{"compound": "p(2×2) asymmetric-dimer reconstruction of clean Si(100)", "system": "intact adsorbed SiI4, coverage 0.85 × 10¹⁴ cm⁻²", "method": "r²SCAN on r²SCAN+rVV10 geometries", "remark": "at best metastable, as a reacted form is lower", "E_vac(with adsorbate) − E_vac(without adsorbate) [eV]": -0.58}
{"compound": "bare α-Al₂O₃ (0001) substrate", "system": "adsorbed product of the step HfCl4 → HfCl3* + Cl*, coverage 0.73 × 10¹⁴ cm⁻²", "method": "r²SCAN on r²SCAN+rVV10 geometries", "remark": "the product may have lower forms", "E_vac(with adsorbate) − E_vac(without adsorbate) [eV]": 1.37}
{"compound": "amorphous SiO2 with 4.1 Si-CH3 per nm²", "system": "intact adsorbed Si(nPr)(OMe)3, coverage 0.69 per nm²", "method": "r²SCAN on r²SCAN+rVV10 geometries", "remark": "one small patch, and a learned potential made the glass", "E_vac(with adsorbate) − E_vac(without adsorbate) [eV]": 0.05}
{"compound": "monoclinic HfO₂(-111) hydroxylated to 2.3 bridged and 2.3 terminal OH groups/nm²", "system": "intact adsorbed Hf(NEtMe)4, coverage 0.76 × 10¹⁴ cm⁻²", "method": "r²SCAN on r²SCAN+rVV10 geometries", "E_vac(with adsorbate) − E_vac(without adsorbate) [eV]": -0.58}
{"compound": "bare monoclinic ZrO2(-111)", "system": "reacted SiHMe3 (split into C3H9Si (on O) and H (on Zr)), coverage 0.75 per nm²", "method": "r²SCAN on r²SCAN+rVV10 geometries", "remark": "other products may be lower", "E_vac(with adsorbate) − E_vac(without adsorbate) [eV]": -0.45}